Simulation summary

According to DFT (PBEsol), Th3P4-type La<sub>3</sub>Te<sub>4</sub> has a shear modulus of 29 GPa and an elastic modulus (E) of 75 GPa. According to DFT (r2SCAN), LiPd<sub>3</sub>In<sub>4</sub> in Im-3m has a shear modulus of 35 GPa and an elastic modulus (E) of 96 GPa. At the DFT (r2SCAN) level, CdAlBiTe in R3m shows a shear modulus of 20 GPa and an elastic modulus (E) of 51 GPa. According to DFT (r2SCAN), LaCuSbO in P4/nmm has a shear modulus of 26 GPa and an elastic modulus (E) of 69 GPa. At the r2SCAN+rVV10 level, K14In4O13 in P21/c shows a shear modulus of 17 GPa and an elastic modulus (E) of 44 GPa. According to DFT (r2SCAN), Ba<sub>2</sub>ZnAs<sub>2</sub> in Ibam has a shear modulus of 22 GPa and an elastic modulus (E) of 55 GPa. According to r2SCAN+rVV10, calciotantite (CaTa<sub>4</sub>O<sub>11</sub>) has a shear modulus of 63 GPa and an elastic modulus (E) of 170 GPa. According to DFT (r2SCAN), Cu<sub>2</sub>CdSiTe<sub>2</sub>Se<sub>2</sub> in C2 has a shear modulus of 25 GPa and an elastic modulus (E) of 65 GPa. At the DFT (r2SCAN) level, FeGa2Al6 in P-1 shows a shear modulus of 38 GPa and an elastic modulus (E) of 100 GPa. At the r2SCAN+rVV10 level, LiBeB in P21/m shows a shear modulus of 62 GPa and an elastic modulus (E) of 135 GPa. At the DFT (r2SCAN) level, ZrMn6GaSn5 in P-6m2 shows a shear modulus of 55 GPa and an elastic modulus (E) of 131 GPa. At the r2SCAN+rVV10 level, Mg(SH)Cl in P63mc shows a shear modulus of 11 GPa and an elastic modulus (E) of 28 GPa.